Computed values

r2SCAN+D3(BJ) predicts that GeH3Cl [Cmc21] (at 3 GPa) has a mean atomic volume of 13.1 Å³/atom.
PBEsol+SOC gives Ni₅Pt [P-6m2] ((0001) in-plane biaxial strain of -1.5%) a magnetic moment of 0.57 μB per atom.
HSE06@PBE gives zirconium diselenide [I-42d] a calculated bandgap of 2.40 eV. When ZrSe2 (1T, P-3m1) is measured, the band gap is 1.1 eV.
SevenNet-l3i5 (machine-learned potential) gives Sc₂Ba₂P₂C [I4/mmm] (remark: doubtful: it relaxed to a cell whose proportions differ from the given one's by over 8%) a heat of formation of -0.98 eV per atom.